When the aqueous reaction of water with the GeO₂ model cluster Ge(OH)₂F-OGe(OH)₃ that breaks the Ge–O bond (associative pathway in pure water, 3 extra explicit H2O) is calculated with ωB97M-V/C-PCM//B3LYP-D4 (remark: this method missed its lab check; the change with temperature is unreliable), the log10 of the Eyring rate constant per bond (s⁻¹) in pure water at 80 °C is 8.6 and the log10 of the Eyring rate constant per bond (s⁻¹) in pure water at 160 °C is 7.5.
When the aqueous cleavage of the Ga-O bond of Ga(OH)2(H2O)-OGa(OH)2(H2O) (a cluster model of Ga2O3) by HO2⁻ (keeping its O-O bond) (3 further explicit waters, etchant at 1 mol/L, a path on which the metal first binds the new group) is calculated with r2SCAN-D4/SMD//B3LYP-D4 (remark: this method missed its lab check; the change with temperature is unreliable; the metal has fewer neighbors than in many solids, so may react far more easily than its film; the metal may hold too few waters; ωB97M-V's barriers on metals are below measured ones; forms with a further bridge, which can be much lower, were left out), the per-bond log10 TST rate (rate in s⁻¹) for 1 M etchant at T = 80 °C is 6.9.
When the wet-etch step in which aqueous HF₂⁻ breaks the Si-H bond of the silicon model cluster Si(SiH₃)(OH)₂-H (3 additional explicit water molecules, 1 M etchant, associative mechanism) is calculated with LC-ωPBE-D3(BJ)/SMD//B3LYP-D4 (remark: this method missed its lab check; the change with temperature is unreliable), the per-bond log10 TST rate (rate in s⁻¹) for 1 M etchant at T = 80 °C is 3.2.
We ran r2SCAN-D4/SMD//B3LYP-D4 on the aqueous oxidation of the In-As bond of In(OH)2(H2O)-AsH2 (a cluster model of InAs) by Cl2 (3 further explicit waters, etchant at 1 mol/L, multistep oxidation) (remark: this method missed its lab check; the change with temperature is unreliable; the metal has fewer neighbors than in many solids, so may react far more easily than its film; the metal may hold too few waters; ωB97M-V's barriers on metals are below measured ones) and found that its per-bond log10 TST rate (rate in s⁻¹) for 1 M etchant at T = 80 °C is 11.0.